Computed values

| formula | symmetry | functional | result |
|---|---|---|---|
| Ti3Sr4GeO12 | No. 166 | DFT (r2SCAN) | ΔE_f -3.2 eV per atom |
| magnesium titanium boride Mg2TiB4 | No. 166 | DFT (r2SCAN) | bulk modulus K 138 GPa |